Formula & System & Method & Remark & Result \\
\hline
dissociative electron ionisation of an isolated CClBrI molecule into CBrI⁺, atomic chlorine and 2 outgoing electrons & - & CCSD(T)//ωB97X-D3(BJ) & not checked against measurements & thermodynamic energy threshold E_thr at 0 K 11.39 eV \\
c-[C(C(CH₂)(CH₃))CHCHC(CH₃)CHCH]* + O* → c-[C(C(CH)(CH₃))CHCHC(CH₃)CHCH]* + OH* on Ru(101̄1) & - & harmonic transition-state theory on RPBE//rev-vdW-DF2 & - & log10 of the site-normalized forward rate constant in s⁻¹ at unit coverages, 200 °C -0.4; log10 of the site-normalized forward rate constant in s⁻¹ at unit coverages, 300 °C 2.0; log10 of the site-normalized forward rate constant in s⁻¹ at unit coverages, 400 °C 3.7; log10(k_rev/s⁻¹) at 300 °C, per site at unit coverages 4.8 \\
a-InGaZnO₄ cooled at a rate of 3 × 10¹² K/s & O atom (bonded to 2 In and 1 Ga at 1.83 to 2.15 Å), pristine, quenched model 7 & LAK on r2SCAN geometries & such values missed their lab check; a learned potential made the glass & ¹⁷O C_Q 4.23 MHz \\
gaseous SbFBr2 & name: dibromofluoroantimony & binary-encounter-Bethe (BEB) theory on Hartree-Fock orbitals with an ωB97M-V threshold & not checked against measurements & k_ion (Maxwellian electrons, kBT = 2 eV) 2.9e-16 m³/s; k_ion (Maxwellian electrons, kBT = 3 eV) 2.6e-15 m³/s; k_ion (Maxwellian electrons, kBT = 5 eV) 1.8e-14 m³/s; k_ion (Maxwellian electrons, kBT = 10 eV) 9e-14 m³/s \\
wurtzite BeO & Y dopant on a Be site & HSE & the carriers may be the host's own; this method missed its lab check & maximum stable charge state, q_max 1 e \\
amorphous In-Ga oxide (In:Ga = 3:1) & O atom (bonded to 2 In and 1 Ga; 3.05 Å from the defect) at an O vacancy holding two H (charge +2; as one H on metal and a hydroxyl; the missing O was bonded to 1 In and 2 Ga; nearest metals Ga at 1.7 Å, Ga at 2.2 Å, In at 2.4 Å, In at 3.2 Å and Ga at 3.4 Å) & r²SCAN & not checked against measurements; a learned potential made the glass; includes a lasting rearrangement of the glass; without the cell's charged background, about 0.2 eV higher per unit of positive charge; with the core hole its sign may differ & initial-state contribution to the O 1s binding energy shift from the average over O atoms in the defect-free film 0.27 eV; ΔEB(O 1s, initial state) with respect to the same site in the defect-free cell 0.17 eV \\
(111)-oriented polar orthorhombic Hf₀.₅Zr₀.₅O₂ (space group Pca2_1) between short-circuited (0001)-oriented ruthenium electrodes & 6 cation planes thick, ordered alloy, hcp Ru strained to fit the film, abrupt single-domain model, polarization counted from cubic fluorite, with La in place of all the outermost cations and 1/2 O removed for each outermost cation at its top interface, at the top electrode & PBEsol with a finer k-mesh on r2SCAN+rVV10 geometries & the same calculation in r2SCAN+rVV10 missed its lab check; includes any change in the interface's bonding & change in electron Schottky barrier height on polarization reversal (P away from minus toward the electrode) 0.24 eV \\
gaseous SnMe(OMe) & name: methoxo(methyl)tin & ωB97M-V without VV10//ωB97X-D3(BJ) & not checked against measurements & rotationally averaged electronic polarisability in the static limit 11.4 Å^3 \\